crystal, symmetry, case, theory, E_strain [meV atom⁻¹], "average in-plane normal stress (+ tensile, − compressive) [GPa]"
ordered InAl0.5Ga0.5O3, R3, "+2% biaxial strain in the (0001) plane, other dimensions held", DFT-PBEsol, 12.19, 9.182